Computed values

Formula, Symmetry, Theory, Remark, "E_mix (ref. Hf3AlP and Hf3InP, both Cmcm) [meV/atom]"
Hf6AlInP2, Amm2, r2SCAN+SOC, doubtful: it includes the strain energy of another functional's geometry, -4.253